DFT results

* NiSe2V2O10 [P-1], neutral Ni interstitial, 30-atom cell: r2SCAN+rVV10 net spin magnetisation per cell 6 μB, largest atomic spin magnetic moment 1.652 μB
* cadmium indate [I4_1/amd], Tl on the Cd site, 1 out of 4: r2SCAN+D3(BJ)-ATM (remark: doubtful) net spin magnetisation per cell 0.082 μB, largest atomic spin magnetic moment 0.014 μB